Simulation summary

When the SiF3-SiF3/OH⁻ etch reaction (silicon cluster model, Si-Si bond breaking, aqueous) (3 further explicit waters, etchant at 1 mol/L, associative path) is calculated with r2SCAN-D4/SMD//B3LYP-D4 (remark: this method missed its lab check; the change with temperature is unreliable), the common logarithm of the transition-state theory (TST) rate per bond per second in 1 molar etchant at 80 °C is 5.6.

When an H atom (of a hydroxyl; nearest O at 0.990 and 1.79 Å; its O has Zn at 2.00 Å (which has 5 O), In at 2.24 Å (6 O), In at 2.32 Å (6 O)) at interstitial H (charge +1; as a hydroxyl; nearest metals Zn at 2.5 Å, In at 2.8 Å, In at 2.9 Å, In at 3.0 Å and In at 3.0 Å) in a-InGaZnO (In:Ga:Zn = 10:1:1) is calculated with HSE06 on r2SCAN geometries (remark: such values missed their lab check, which had only other elements; a learned potential made the glass; the structure isn't a minimum in HSE06; includes a lasting rearrangement of the glass), the C_Q (e²qQ/h) of ²H is 0.219 MHz and the asymmetry ηQ of the quadrupole coupling tensor is 0.04.

When C_Si at the coincidence-site interface between C54 TiSi2(001) and wz-AlN(000-1) terminated by N (one solute atom per 0.79 nm², matched at 4:9 surface cells, rotated by 0.1°, AlN strained by 2.5% and 1.9%, with a the shortest axis and c the longest) is calculated with RPBE (remark: not checked against measurements; an idealized interface, with no sites tried inside the AlN; a lower, rearranged form isn't counted; the solute relaxes over 1 Å off that site), the segregation energy from its most stable form, off the lattice sites beside an empty Si site, in bulk TiSi2 (negative if bound) (most stable site) is -1.91 eV.

We ran RPBE//rev-vdW-DF2 on the reaction WOCl4(g) + 3 SiH(CH3)3(g) → W(s) + 5/2 SiCl(CH3)3(g) + 1/2 SiCl3CH3(g) + CO(g) + 3 H2(g) (remark: this method missed its lab check, putting depositions too far uphill) and found that its reaction energy without zero-point or thermal corrections is 0.23 eV, its reaction Gibbs energy at 200 °C with all gaseous species at partial pressures of 1 bar is -1.82 eV, its reaction Gibbs energy at 300 °C with all gaseous species at partial pressures of 1 bar is -2.17 eV and its reaction Gibbs energy at 400 °C with all gaseous species at partial pressures of 1 bar is -2.53 eV.

We ran HISS on interstitial F neighboring N-site P (F_i–P_N) in α-GaN (net spin 0 μB at charge +1 and 1 μB at charge 0) (remark: one charge is never the lowest (negative U); such values missed their lab check) and found that its energy released on relaxing charge state +1 from the equilibrium geometry of charge state 0 to its own is 1.93 eV and its energy released on relaxing charge state 0 from the equilibrium geometry of charge state +1 to its own is 2.20 eV.

We ran HSE06 (relaxed in HSE06) on V_OH defect (one H inside an O vacancy) in a-In-Si-Zn-O with In:Si:Zn = 3:1:2 (mean over sites, Fermi level at the conduction band minimum, against ½O2 and ½H2) (remark: a learned potential made the glass; not checked against measurements) and found that its formation energy in charge state +1 is 2.99 eV.

We ran RPBE on rescaled r2SCAN geometries on the V_N–Br complex in TaN (#189) (Br next to 5 Ta and 6 N) (remark: not checked against measurements; the small cell strains the interstitial, raising its energy) and found that its interstitial Br–vacancy binding energy without zero-point correction (positive = attractive) is 3.24 eV and its Br–vacancy binding energy (relative to interstitial Br, positive for attraction, with r2SCAN ZPE correction) is 3.24 eV.

When an In atom (with a share of the trapped electrons; neighbours O at 2.08, 2.14 and 2.17 Å; nearest metal In at 2.93 Å; 5.39 Å from the defect) at interstitial H (charge -1; as a hydroxyl; nearest metals Ga at 2.5 Å, In at 2.6 Å, In at 2.6 Å, Ga at 2.6 Å and In at 3.1 Å) in a-InGaZnO (In:Ga:Zn = 3:1:1) is calculated with HSE06 ΔSCF on r2SCAN geometries (remark: not checked against measurements; a learned potential made the glass; metals trap two of the electrons, and in HSE06 such forms are almost never as stable as charge +1; without the cell's charged background, about 0.2 eV higher per unit of positive charge), the EB(In 3d) − ⟨EB(In 3d, defect-free film)⟩ is -0.07 eV.

When perovskite SrHfO3 with 1 In for Hf and 1 interstitial H in 8 formula units (lowest arrangement found, stress-free, space group P1) is calculated with r2SCAN+rVV10 (remark: not checked against measurements), the largest O displacement magnitude u_max from ideal positions is 0.60 Å, the average H bond length is 0.979 Å, the shortest H–ligand distance is 0.979 Å and the ECN of H is 1.

When Zn on Al's site next to interstitial H in wurtzite AlN (P63mc) (charge -1, spin 1/2, about Cs symmetry, nucleus: Al with 4 N at 1.88 to 1.91 Å and 1 H at 1.96 Å, 1.96 Å from the atom with the most spin, mean of 2 alike) is calculated with r2SCAN on HSE06 geometries (remark: this charge is never the stable one), the quadrupole coupling constant CQ(²⁷Al) is -1.86 MHz and the spin density integrated over the atom's Voronoi cell is 0.003 electrons.

We ran r2SCAN with a full core hole on an O atom (neighbours Ga at 1.85 Å (which has 4 O), Ga at 2.01 Å (5 O), In at 2.08 Å (5 O)) in amorphous InGaZnO4 (cooled at 270 K/ps) (defect-free, quenched sample 8, 1 eV broadening, energy scale calibrated to ZnO's measured peak) (remark: such values missed their lab check; a learned potential made the glass) and found that its X-ray absorption onset E_onset at the O K edge (0.25 Mb criterion) is 532.25 eV, its center of gravity of the O K-edge absorption from 528 to 548 eV is 538.42 eV, its O K-edge NEXAFS peak position (1st of 2) is 534.5 eV and its energy of the 2nd of 2 peaks in the O K-edge XANES is 541.6 eV.

When Al(C2H5)Cl2 adsorbed on Al/Ru-terminated RuAl(110) is calculated with RPBE//rev-vdW-DF2 (remark: the same calculation in rev-vdW-DF2 missed its lab check on binding energies), the harmonic Gibbs free energy of adsorption at 10 Pa and 200 °C is 0.33 eV, the harmonic Gibbs free energy of adsorption at 10 Pa and 300 °C is 0.61 eV and the harmonic Gibbs free energy of adsorption at 10 Pa and 400 °C is 0.89 eV.